Si (space group Fd-3m, cubic), brittle cleavage on a (111) plane containing an interstitial iron layer, iron sheet concentration 1.95/nm², equivalent to 1 in every 4 primitive planar cells, neutral supercell, split at an interlayer distance of 2.36 Å by r2SCAN meta-GGA => unrelaxed E_sep (opening δ = 2.2 Å) 2.706 J/m^2, decohesion energy for complete rigid separation 2.896 J/m^2
Cu (space group Fm-3m, cubic), brittle cleavage on a (100) plane containing an interstitial nitrogen layer, nitrogen sheet concentration 3.92/nm², equivalent to 1 in every 4 primitive planar cells, neutral supercell, split at an interlayer distance of 1.79 Å by r2SCAN meta-GGA => decohesion energy for complete rigid separation 2.582 J/m^2
SrO (space group Fm-3m), cleavage on the (211) plane, cut between atomic planes 1.05 Å apart, with Sr and O outermost on both sides by r2SCAN meta-GGA => unrelaxed E_sep (opening δ = 1.05 Å) 1.838 J/m^2, unrelaxed E_sep (opening δ = 1.4 Å) 2.583 J/m^2, unrelaxed E_sep (opening δ = 1.9 Å) 3.446 J/m^2, unrelaxed E_sep (opening δ = 2.6 Å) 4.250 J/m^2, unrelaxed E_sep (opening δ = 3.6 Å) 4.817 J/m^2, decohesion energy for complete rigid separation 5.059 J/m^2
TiN (space group Fm-3m, cubic), (100) cleavage through a layer of substitutional Cr on Ti sites, 1 Cr per 4 primitive 2D cells (2.79 nm⁻²), neutral cell, cleavage plane between layers 2.12 Å apart, both faces expose Ti and N by r2SCAN meta-GGA => unrelaxed E_sep (opening δ = 2.2 Å) 3.217 J/m^2, decohesion energy for complete rigid separation 3.469 J/m^2
GaN (space group P63mc), cleavage through a sheet of interstitial H in the (10-10) plane, wurtzite structure, 6.04 H per nm² or 1 per primitive cell of the plane, neutral cell, cut between atomic planes 1.84 Å apart, with Ga and N outermost on both sides by r2SCAN meta-GGA => unrelaxed E_sep (opening δ = 0.25 Å) 0.260 J/m^2, unrelaxed E_sep (opening δ = 0.45 Å) 0.642 J/m^2, unrelaxed E_sep (opening δ = 0.65 Å) 1.025 J/m^2, unrelaxed E_sep (opening δ = 0.9 Å) 1.385 J/m^2, unrelaxed E_sep (opening δ = 1.4 Å) 1.602 J/m^2, unrelaxed E_sep (opening δ = 2.2 Å) 1.649 J/m^2